Computed values

beta-cristobalite SiO2 (Fd-3m, No. 227) (at 3 GPa) was studied in DFT-PBE, where its lattice parameter along the a axis equals 7.416 angstrom, its ρ_calc equals 1.957 g/cm3, its average nearest-neighbor distance ⟨dNN⟩ equals 1.606 angstrom, its shortest O–neighbor distance in the first coordination shell equals 1.606 angstrom, its longest O bond length in the first coordination shell equals 1.606 angstrom and its (V − V0)/V0 equals -1.962 %. As measured, SiO2 (β-cristobalite, Fd-3m) at ambient pressure has a = 7.14 Å (cubic high-temperature form) and a density of 2.2 g/cm³.

ordered PbS0.5Se0.5 (P4/mmm, No. 123) was studied in DFT-PBE, where its average volume per atom equals 28.5 Å3/atom.

Lu2Ni3Si5 (Ibam) (+2% uniaxial strain along [010], other dimensions held) was studied in DFT-PBE, where its average DOS within approximately ±0.4 eV of the Fermi level equals 0.284 states/eV per atom, its strain-induced change in total energy equals 3.895 meV/atom and its uniaxial normal stress (compression negative) equals 4.100 GPa.

Within CHGNet 0.3.0 (machine-learned potential), Cd3F2Br2Cl2 (Fmmm, No. 69) (+1% uniaxial strain along [001]) is found to have an average volume per atom of 30.3 Å3/atom.

Sr2SnTiO6 (strontium tin titanium oxide) (Fm-3m, No. 225) (-1.2% uniaxial strain along [110]) was studied in DFT-PBEsol, where its average volume per atom equals 12.5 Å3/atom.

Within SCAN, Pd2PtNiSi4 (palladium platinum nickel silicide) (Pm, No. 6) is found to have a calculated band-gap energy of 0.00 eV.

Within DFT-PBEsol, Ru3PtNi3Ge4 (ruthenium platinum nickel germanide) (P3m1, No. 156) (-1.5% biaxial strain in the (0001) plane) is found to have an average DOS within approximately ±0.4 eV of the Fermi level of 0.708 states/eV per atom, a strain-induced change in total energy of 6.804 meV/atom and a half-trace of the in-plane stress tensor (compression negative) of -5.057 GPa.

TiSiO4 (I4_1md, No. 109) (at 1.5 GPa) was studied in PET-OMat-S (machine-learned potential), where its average volume per atom equals 9.3 Å3/atom.

Within rSCAN, a sheet of ReSSe (remark: doubtful) is found to have a workfunction of 4.45 eV.

Within DFT-PBEsol, Sn5C3Ge2 (P3m1, No. 156) is found to have an average volume per atom of 20.1 Å3/atom.

Within DFT-PBEsol, L12 PtNi3 (Pm-3m, No. 221) is found to have a minimum optical phonon frequency ω_min at the Γ point (imaginary modes negative) of 159.7 cm^-1.

cubic PbHfO3 (Pm-3m, No. 221) was studied in TPSS, where its K0 equals 175 GPa. When PbHfO3 (orthorhombic perovskite, Pbam) is measured, the bulk modulus is 142 GPa.